Calculated properties

## Mo4Rh5Zn (P4/mmm), (110) surface, 5.8 Å slab
WC results
remark: doubtful: it includes the strain energy of another functional's geometry
surface energy: 3.1 J/m2

## Zr5Mo (P4/mmm), (101) surface, 6.4 Å slab
SOGGA results
remark: doubtful: it includes the strain energy of another functional's geometry
surface energy: 2.0 J/m2

## CsCl-type ScZn, (110) surface, 14.0 Å slab
LDA results
remark: doubtful: it includes the strain energy of another functional's geometry
surface energy: 1.6 J/m2

## HfGe (Fm-3m), (001) surface, 5.4 Å slab
PET-MAD-S 1.6 (machine-learned potential) results
surface energy: 1.0 J/m2

## CaIr2GaSi (P4/nmm), (100) surface, 6.2 Å slab
HSE06 results
remark: doubtful: it includes the strain energy of another functional's geometry
surface energy: 1.6 J/m2

## Sc4Pd2CuIn (R-3m), (10-10) surface, 6.8 Å slab
HSE12 results
remark: doubtful: it includes the strain energy of another functional's geometry
surface energy: 1.4 J/m2

## Fe2Pd6Au (Fmmm), (001) surface, 11.7 Å slab
PBEsol results
surface energy: 2.1 J/m2

## Ba2SrAg (Pnma), (010) surface, 11.1 Å film
HSE06 results
remark: doubtful: it includes the strain energy of another functional's geometry
surface energy: 0.4 J/m2

## HgPbO3 (R-3), (11-20) surface, 5.8 Å film
MACE-MPA-0 (machine-learned potential) results
surface energy: 0.4 J/m2

## Nb8Ni (I4/mmm), (100) surface, 19.1 Å slab
r2SCAN+rVV10 results
surface energy: 2.9 J/m2

## KCd2Zn2As3 (R-3m), (11-20) surface, 6.3 Å film
PBEsol results
surface energy: 0.5 J/m2

## Ta5Mo4Pt (P4/mmm), (101) surface, 9.5 Å slab
PBEsol results
surface energy: 3.3 J/m2

## BaNb2O6 (Pbam), (100) surface, 6.1 Å film
MACE-MPA-0+D3(BJ) (machine-learned potential) results
surface energy: 0.9 J/m2

## Ti2Ta2Ru3Cu (R3m), (11-20) surface, 4.4 Å slab
r2SCAN+D3(BJ)-ATM results
remark: doubtful: it includes the strain energy of another functional's geometry
surface energy: 2.5 J/m2

## ScPtGe (Pnma), (001) surface, 14.8 Å film
WC results
remark: doubtful: it includes the strain energy of another functional's geometry
surface energy: 1.9 J/m2

## MgRuAs (P-62m), (10-10) surface, 17.3 Å film
PET-MAD-S 1.6 (machine-learned potential) results
surface energy: 1.5 J/m2

## Mg5Zr4 (I4/mmm), (101) surface, 7.6 Å slab
LDA results
remark: doubtful: it includes the strain energy of another functional's geometry
surface energy: 1.5 J/m2

## LaInPo2 (Amm2), (010) surface, 8.9 Å slab
r2SCAN results
surface energy: 0.5 J/m2

## SrPbSe2 (P4/mmm), (110) surface, 18.4 Å slab
r2SCAN results
remark: doubtful
surface energy: 0.2 J/m2

## YCoSi (P4/nmm), (100) surface, 7.8 Å slab
PET-OMat-S (machine-learned potential) results
surface energy: 1.4 J/m2

## YScIr (Pnma), (010) surface, 12.7 Å slab
MS-B86bl results
remark: doubtful: it includes the strain energy of another functional's geometry
surface energy: 1.2 J/m2

## Pd4Ni2Ge2Si (Amm2), (010) surface, 21.7 Å slab
LDA results
remark: doubtful: it includes the strain energy of another functional's geometry
surface energy: 1.9 J/m2

## Au2SnBi2 (P21/m), (010) surface, 8.6 Å film
r2SCAN results
surface energy: 0.4 J/m2

## KBr3 (R-3m), (11-20) surface, 10.6 Å slab
LAK results
remark: doubtful: it includes the strain energy of another functional's geometry
surface energy: 0.1 J/m2

## Au2Ag3In2 (C2/m), (100) surface, 9.6 Å film
PET-MAD-S 1.6 (machine-learned potential) results
surface energy: 0.8 J/m2

## Sc5HfN4 (C2/m), (100) surface, 20.2 Å slab
MACE-MPA-0 (machine-learned potential) results
surface energy: 1.1 J/m2

## CaAg2GeF8 (Cmmm), (010) surface, 3.8 Å film
HSE06 results
surface energy: 0.1 J/m2

## marcasite-type NiSe2, (001) surface, 7.3 Å slab
PBEsol results
surface energy: 0.6 J/m2

## Sn2Ge3SeTe4 (R3m), (11-20) surface, 6.4 Å slab
r2SCAN results
surface energy: 0.3 J/m2

## CaPb (P4/mmm), (110) surface, 12.6 Å slab
PET-OMat-S (machine-learned potential) results
surface energy: 0.5 J/m2

## HfMoSb4 (Cm), (010) surface, 7.2 Å slab
PET-MAD-S 1.6 (machine-learned potential) results
surface energy: 1.2 J/m2

## Sc5TiAs6 (C2/m), (010) surface, 11.4 Å slab
PBEsol results
surface energy: 1.5 J/m2